DFT results

crystal, space group, case, theory, remark, result, measured
Si(100)-(2×1):H with one H per dimer atom, -, "bis(cyclopentadienyl)dimethylhafnium adsorbed, 1.18 nm² cell", optB88-vdW//r2SCAN+rVV10, not checked against measurements, non-dissociative adsorption energy (negative if bound) -0.71 eV, -
Au5Sn, R32, r2SCAN structure, r2SCAN with spin–orbit coupling, -, average Fermi velocity 10.2 ×10⁵ m/s, -
TiN(111) with a complete O monolayer at the would-be N positions and 1/3 ML of H bound to O, -, "N atom (in a molecule with no bond to the surface; bonded to H and 3 C; donating an H bond to O) of intact adsorbed NMe3, coverage 1.08 per nm²", r2SCAN on r2SCAN+rVV10 geometries, an idealized termination, Bader charge on N in the ground state -1.17 e, -
"methylated amorphous SiO2 (a model of SiOCH), with 2.8 Si-CH3 and 1.4 OH per nm²", -, "reaction C4H10O3P* + H2O → BuPO3H2 + OH* at a full inhibitor layer of butylphosphonic acid (bound by BuPO3H2 + OH* → PC4H10O3* + H2O; 0.7 per nm²), 1.45 nm² cell", rev-vdW-DF2//r2SCAN+rVV10, r2SCAN+rVV10 missed its lab check on layers' densities and losses; one patch of a glass that a learned potential made; the products lie above the transition state; the saddle covers only an earlier part of the step; the slab may have a lower form, activation barrier relative to the adsorbed state 0.63 eV; transition-state energy referenced to the reactants at infinite separation 0.09 eV, -
ionization equilibrium [Hf(OH)3(H2O)4]⁺ ⇌ H⁺ + [Hf(OH)4(H2O)2] + H2O in aqueous media, -, -, ωB97M-V/SMD//B3LYP-D4 with 12 explicit outer waters, this method missed its lab check; the method's mean absolute error on like measurements is 1.6 log units, acid dissociation exponent at 25 °C 6.0; standard-state reaction Gibbs free energy (25 °C) 34.3 kJ/mol, -
monoclinic hafnium dioxide, No. 14, "Mg-vacancy pair (Mg_Hf–V_O), charge +1, spin 1/2, on the O site with 3 Hf at a mean 2.08 Å, about C1 symmetry, nucleus: O with 2 Hf at 2.00 to 2.10 Å and 1 Mg at 2.11 Å, 2.57 Å from the atom with the most spin", PBEsol on HSE06 geometries, this charge is never the stable one, "isotropic hyperfine interaction with the oxygen-17 nucleus -14.9 MHz; axial component of the ¹⁷O hyperfine tensor, (A∥ − A_iso)/2 -20.9 MHz; ¹⁷O quadrupole coupling constant 2.10 MHz; net spin within the atom's Voronoi cell 0.135 electrons", -
ruthenium monoaluminide, No. 221, "free-standing 1.9 nm thick (110) film, 9 atomic layers, 300 K, current along [1-10]", PBEsol + non-self-consistent spin-orbit coupling on rescaled r2SCAN geometries, not checked against measurements; functionals differ widely on its moments, ballistic-limit G/W (chemical potential shift Δμ = -0.2 eV) 22.5 G₀/nm; ballistic-limit G/W (chemical potential shift Δμ = -0.1 eV) 21.5 G₀/nm; ballistic-limit G/W (chemical potential shift Δμ = +0.1 eV) 19.2 G₀/nm; ballistic-limit G/W (chemical potential shift Δμ = +0.2 eV) 16.7 G₀/nm, -
adsorbate-free CaO(100), -, "reaction Ca* + B(CH3)3(g) → [1 B in Ca's place, with 1 CH3 adsorbed]* + Ca(CH3)2(g) at a top Ca atom (originally bonded to 5 O), 1.37 nm² cell", r2SCAN+rVV10, not checked against measurements, ΔE_rxn of the conversion 4.68 eV, -
one nitrogen atom incorporated on the titanium sublattice of TiSi at 0.8 Å below the Si/Ti-terminated (210) face, -, "axes b < c < a, N relaxes off the site", BEEF-vdW on rescaled rev-vdW-DF2 geometries, the same calculation in rev-vdW-DF2 missed its lab check on pure metals, "reaction energy of N-for-Ti substitution by NH3 gas, with 3/2 H2(g) and solid Ti as by-products 3.36 eV; segregation energy ΔE_seg referenced to a like site 5.1 Å beneath the surface (negative values favour this site) -0.72 eV", -
aqueous Si–N cleavage of the SiF3-NHSiH3 cluster model of SiN_x with water as the reactant and HF as the promoter, -, "3 further explicit waters, etchant at 1 mol/L, associative path", ωB97M-V/C-PCM//B3LYP-D4, "this method missed its lab check; in ωB97M-V/SMD it lies below a neighboring minimum, so is no barrier from that side; the vibrations don't confirm a saddle", Gibbs free energy of the first transition state (Si-O bond formation) relative to the separated reactants at 25 °C 34.1 kJ/mol, -
"Ir(111) surface under thermal ALD of Ir with IrCl(CO)3, O3 and H2 supplied in turn", -, "doses: 10 Pa for 2 s then 100 Pa for 10 s then 100 Pa for 10 s, with 5 s purges", a mean-field microkinetic model on RPBE//rev-vdW-DF2 (worse than guessing on published processes), "this model missed its lab check; the model has no sink for the precursor's carbon, so any that stays limits growth; etching; that may be false, as this functional puts deposition too far uphill; etching may be this functional's error", net Ir deposition per ALD cycle at 300 °C -5.3e+06 atoms/nm²; net Ir deposition per ALD cycle at 400 °C -4.9e+06 atoms/nm², -
vanadium disilicide (10-13) surface, No. 180, outer planes as cut: V/Si2/Si/V2 at depths of 0.0/0.3/0.6/0.9 Å, optB88-vdW//rev-vdW-DF2, not checked against measurements, E_vac − EF 4.62 eV, VSi2 (P6222): work function = 3.2 eV (298 K)
zincite (zinc(II) oxide), -, "Ni-for-Zn substitution (Ni_Zn), charge +1, spin 3/2, about C3v symmetry, nucleus: O with 1 Ni at 1.87 Å and 3 Zn at 2.03 Å, 1.87 Å from the atom with the most spin, mean of 4 alike", HSE06, -, ¹⁷O HFC principal value Aii (lowest in magnitude) -11.3 MHz; principal component of A(¹⁷O) with the second-largest magnitude -12.1 MHz; largest-magnitude principal value of the ¹⁷O hyperfine tensor -33.4 MHz; core-polarisation term of the isotropic ¹⁷O HFCC 9.60 MHz, -
rutile TiO2 supercell (8 formula units) with 2 In and 2 Ta substituting for Ti atoms, -, "lowest arrangement found, stress-free, space group Ima2", LDA, not checked against measurements, calculated Eg 2.13 eV, -
cubic yttrium(III) oxide, No. 206, "Ga-for-Y substitution (Ga_Y), on the 8a site with 6 O neighbours at a mean 2.28 Å", G₀W₀@r2SCAN + r2SCAN relaxation energies, the host's gap may be too narrow; the carriers probably lie mostly on the host's atoms; not converged with the cell's size; not checked against measurements, (0/2-) thermodynamic transition level above the valence band edge 5.05 eV, -
InGaZnO4 in a low-density amorphous state at 5.24 g/cm³, -, "O atom (neighbours Ga at 1.92 Å (which has 4 O), Ga at 1.94 Å (4 O), Zn at 2.00 Å (3 O), Zn at 2.34 Å (4 O); 2.68 Å from the defect) at an O vacancy (charge 0; the missing O was bonded to 2 In and 2 Zn; nearest metals In at 1.7 Å, Zn at 1.9 Å, In at 2.1 Å, Zn at 2.1 Å and Ga at 3.4 Å)", r2SCAN ΔSCF, not checked against measurements; a learned potential made the glass, O 1s core-level binding energy shift relative to the O average in the defect-free film 0.46 eV, -